First-principles data

DFT-r2SCAN run on amorphous In-Ga-Zn oxide (In:Ga:Zn = 3:2:1), O vacancy (charge +1; the missing O was bonded to 1 In, 1 Ga and 1 Zn; nearest metals Zn at 2.1 Å, In at 2.4 Å, Ga at 2.4 Å, Ga at 2.6 Å and Zn at 3.2 Å) (remark: not checked against measurements; a learned potential made the glass; this form is never the stable one in HSE06) finished: standard deviation σ of the entire In, Ga and H hyperfine pattern in ESR = 131.3 mT, RMS field spread σB of the whole In, Ga and H EPR hyperfine pattern about its center of gravity (largest single-nucleus contribution excluded) = 49.1 mT, spin delocalization (participation ratio, fraction of the ~170-atom cell) = 0.051
DFT-r2SCAN run on Hf0.5Zr0.5O2:Ge (polar orthorhombic, Pca2_1) with Ge on 3.12% of cation sites and 1.56% of O sites vacant, the vacancies uncompensated, σ = 0, Zr16Hf15GeO63 SQS (one configuration), homogeneous P reversal through Pbcm, O anions traversing the metal planes (remark: not checked against measurements) finished: ferroelectric switching energy barrier = 156.0 meV per formula unit, energy of the polarization-reversed state with respect to the starting state, for a fixed dopant arrangement = 1.3 meV per formula unit, spontaneous polarisation along c, taken as half the switched charge = 70.5 μC cm⁻²
r²SCAN+rVV10 run on slab of GaN(0001) passivated with NH2 on ¾ of its uppermost Ga atoms and NH3 on the remaining ¼, etch step *Ga + *NH2 + HF(g) → *Ga-F + NH3(g) (HF turning NH2 into NH3), 1.05 nm² surface cell (remark: not checked against measurements; the polar slab has an unscreened field) finished: adsorption energy of the reactant in the initial state, negative when bound = -0.53 eV, overall reaction energy, separated reactants to separated products = -1.29 eV, E_rxn at the best site found, isolated reactants to isolated products = -1.29 eV, ΔE from separated reactants to adsorbed products, prior to desorption = -0.21 eV
PBEsol (partly with r²SCAN force constants) + T-matrix and Boltzmann transport run on zinc-blende AlP (F-43m), Zn on Al's site, charge -1, no free-carrier scattering, 1e20 defects/cm³ (remark: the same calculation in r2SCAN missed its lab check on dopants that give free carriers; the defect's scattering is probably a little low) finished: kL (T = 200 K) = 72.0 W/m·K, kL (T = 400 K) = 36.7 W/m·K, kL (T = 600 K) = 24.9 W/m·K
ωB97M-V//ωB97X-D3(BJ) run on loss of neutral NH3 from ZnCl2(NH3)⁻ to form ZnCl2⁻ in the gas phase (remark: not checked against measurements) finished: reaction energy for dissociation at 0 K = 0.20 eV
RPBE//rev-vdW-DF2 run on CH2C(C)O on the (111) surface of rhodium (remark: the same calculation in rev-vdW-DF2 missed its lab check) finished: formation energy referenced to gas-phase CH4, H2O and H2 = 5.17 eV
DFT-HSE06 run on beta-Si3N4, Sb on the N site, charge -3, spin 1/2, on the N site with 3 Si at a mean 1.74 Å, about C1 symmetry, nucleus: Si with 4 N at 1.71 to 1.82 Å, 2.69 Å from the atom with the most spin (remark: this charge is never the stable one; the isotropic part lacks core polarization) finished: ²⁹Si a_iso = -7.76 MHz, anisotropic ²⁹Si hyperfine constant b (A∥ = a + 2b) = -4.43 MHz
DFT-r2SCAN run on Mo (bcc) grain boundary (Σ3, twist, (110) plane) with Ru solute, Γ = 1/0.84 atoms/nm² (remark: this method missed its lab check) finished: minimum segregation energy over all sites, relative to a substitutional site in bulk Mo (negative if bound) = -0.42 eV
B2GP-PLYP-D3(BJ)//ωB97X-D3(BJ) run on the gas-phase dissociation MgH(tBu) → MgH + tBu (remark: not checked against measurements) finished: bond strength (BDE, 0 K) = 2.01 eV
RPBE on PBEsol geometries run on Ir (Fm-3m), Ti on Ir's site at the 1/2⟨110⟩ 60° dislocation, Burgers vector 1/2⟨110⟩, line along ⟨110⟩, glide plane (111), one defect per 8.1 Å of line (remark: the same calculation in r2SCAN missed its lab check in other metals) finished: Eb to the dislocation, positive if attractive = 0.38 eV
DFT-r2SCAN run on amorphous In-Zn mixed oxide with a molar In-to-Zn ratio of 1:3, 54 Zn atoms, non-defective cell, melt-quench realization 2 (remark: not checked against measurements; a learned potential made the glass) finished: average initial-state chemical shift in Zn 1s binding energy for the 38 sites that are 4-fold coordinated by oxygen, referenced to the mean over all zinc sites = 0.03 eV, average initial-state chemical shift in Zn 1s binding energy for the 15 sites that are 5-fold coordinated by oxygen, referenced to the mean over all zinc sites = -0.11 eV
r²SCAN+rVV10 run on freestanding (-101)-oriented monoclinic ZrO2 (P21/c) thin film with a thickness of 8 cation layers, each surface carrying 3 added H2O per 35 Å² (remark: not checked against measurements) finished: percentage change from bulk in the separation of cation layers 1 and 2 (labelled from the surface inwards, mean of upper and lower faces) = 3.6 %, percentage change from bulk in the separation of cation layers 2 and 3 (labelled from the surface inwards, mean of upper and lower faces) = 1.0 %, percentage change from bulk in the separation of cation layers 3 and 4 (labelled from the surface inwards, mean of upper and lower faces) = 0.4 %, percentage change from bulk in the separation of cation layers 4 and 5 (labelled from the surface inwards, mean of upper and lower faces) = 1.0 %
ωB97M-V//ωB97X-D3(BJ) run on gas-phase dissociative ionization e⁻ + InMe2(dmae) → InMe2 + dmae⁺ (rearranged) + 2 e⁻, dmae: 2-dimethylaminoethoxo (remark: not checked against measurements) finished: thermodynamic threshold energy at 0 K = 8.92 eV
PBEsol ΔSCF on r²SCAN+rVV10 geometries run on surface-hydroxylated m-HfO2(-111) (2.3 OH_t and 2.3 OH_br per nm²), C atom (bonded to 3 H and O; one of 4 alike) of intact adsorbed Hf(OMe)4, adsorbed at an areal density of 0.76/nm² (remark: its lab check passed, but had no case like this; a bond of the surface opens) finished: C 1s core-level binding energy (CLBE, from the surface's pre-adsorption vacuum level, aligned to one measured peak) = 291.07 eV
HSE06-D3(BJ)//r²SCAN+rVV10 run on amorphous Al2O3 with 7.2 OH per nm², reaction O-H* + MoO2Cl2 → O-MoO2Cl* + HCl at a full inhibitor layer of iodoethane (bound by EtI + H* → C2H5* + HI; 4.5 per nm²), 1.11 nm² cell (remark: not checked against measurements; one patch of a glass that a learned potential made; the separated products may be too high; the slab has a lower form) finished: overall reaction energy, separated reactants to separated products = -0.52 eV
r²SCAN + Boltzmann transport with a constant relaxation time run on Rh6Sn4B (P63/mmc), r2SCAN structure (remark: this method missed its lab check on Hall coefficients for a constant mean free path; a component's sign depends on the scattering that is assumed; so anisotropic that a polycrystal's value can lie far from the mean) finished: ordinary Hall coefficient R0 at 295 K in a weak field parallel to a (negative for electron-like carriers) = 10.3 ×10⁻¹⁰ m³/C, initial slope dρ_H/dB of the ordinary Hall resistivity at 295 K for B ∥ c (negative if electron-like) = -6.41 ×10⁻¹⁰ m³/C, ordinary Hall coefficient R0 in the weak-field limit at 295 K, averaged over directions (negative for electron-like carriers) = 4.72 ×10⁻¹⁰ m³/C